Calculated properties

Compound, Space group, Functional, Result, experiment
Mg8Zn2In, C2/m, r²SCAN, resistivity–mean free path product along the worst axis 15.3 ×10⁻¹⁶ Ω m², -
FeBeSi, I4mm, r²SCAN, ΔE_hull 17 meV per atom; E_coh 4.63 eV atom⁻¹; D_calc 5.40 g/cm³, FeBeSi (Γ): density 5.13 g/cm³